crystal	symmetry	case	method	result
Co$_{3}$Cu$_{2}$	R-3m	-	MEAM (force field)	bulk modulus B$_{0}$ 195 GPa
Co$_{2}$AlSi$_{2}$	P-3m1	-	r2SCAN+SOC	average DOS within approximately ±0.4 eV of the Fermi level 0.324 states/eV per atom
ZrTiGe	Ima2	-	HSE06	average DOS within approximately ±0.4 eV of the Fermi level 0.374 states/eV per atom
YWN$_{3}$(010) slab	C2/m	7.1 Å film	vdW-DF-cx	ionization energy 4.76 eV
PtPd$_{5}$	C2/m	neutral nitrogen in an interstitial position, 36-atom cell, Pt-rich	r2SCAN	energy of formation 1.38 eV
BaPdP	P63/mmc	(11-20) surface, 4.2 Å film	r2SCAN	electron work function 2.67 eV
Ti$_{4}$MoC$_{4}$	I4/m	-	PBEsol	average volume per atom 10.9 Å^3/atom
Ag$_{7}$Cu(110) slab	P4/mmm	6.1 Å film	r2SCAN	surface energy γ 1.07 J/m^2